MS2 run on TiO2 [P4_2/nmc] (remark: doubtful: it includes the strain energy of another functional's geometry) finished: E_form = -3.02 eV per atom [experimental value: TiO2 (phase not stated): formation enthalpy -944.7 kJ/mol (298 K)]
PBEsol+D3(BJ) run on In2AlP2Sb [P3m1] (remark: doubtful: it includes the strain energy of another functional's geometry) finished: E_form = -0.09 eV per atom
PBE+D3 run on LiSbSe2 [R-3m] finished: E_form = -0.67 eV per atom
DFT (PBE) run on Ni5AgSn2 [Amm2] (remark: doubtful: it includes the strain energy of another functional's geometry) finished: E_form = -0.05 eV per atom
DFT (PBEsol) run on K2PdBr3Cl [Amm2] finished: E_form = -1.32 eV per atom
r2SCAN+rVV10 run on TiMoSe2Te2 [Pm] (remark: doubtful: it includes the strain energy of another functional's geometry) finished: E_form = -0.63 eV per atom
DFT (PBEsol) run on HfTiC2 [Pmmn] (remark: doubtful: it includes the strain energy of another functional's geometry) finished: E_form = -0.91 eV per atom
PBE+U run on Tl2MnSiO5 [P4/nmm] finished: E_form = -1.90 eV per atom
SevenNet-l3i5 (machine-learned potential) run on BaSrCuO3 [C2/m], C2/m order with 44% unlike pairs finished: E_form = -2.01 eV per atom
r2SCAN meta-GGA run on Ga4Te3S [Cmmm] (remark: doubtful: it includes the strain energy of another functional's geometry) finished: E_form = -0.29 eV per atom
r2SCAN meta-GGA run on orthorhombic Ba2In2O5 (remark: doubtful: it includes the strain energy of another functional's geometry) finished: E_form = -2.35 eV per atom
DFT-LDA run on WTaS3Se [Cm] (remark: doubtful: it includes the strain energy of another functional's geometry) finished: E_form = -1.14 eV per atom